reaction Ru(C6H6)(chd)(g) + SiH3CH3(g) → RuSi(s) + 13/6 C6H6(g) + 7/2 H2(g), chd: 1,3-cyclohexadiene
functional: optB88-vdW//rev-vdW-DF2
remark: this method missed its lab check, putting depositions too far uphill
electronic contribution to the reaction energy: -1.52 eV
thermodynamic driving force as ΔG of reaction at 200 °C, each gas at 1 bar: -4.03 eV
thermodynamic driving force as ΔG of reaction at 300 °C, each gas at 1 bar: -4.46 eV
thermodynamic driving force as ΔG of reaction at 400 °C, each gas at 1 bar: -4.90 eV